PBEsol run on GaBP2 (space group Pm), neutral Ga-on-B antisite (site 1 of 3), 24-atom cell finished: computed max. energy gap near E_F = 0.223 eV, computed energy of the lowest unoccupied state relative to the highest occupied state = 0.223 eV